DFT results

At the DFT-HSE06 level, 2H-copper(I) aluminate (P6<sub>3</sub>/mmc) shows a net magnetization of 0.00 Bohr magnetons per atom.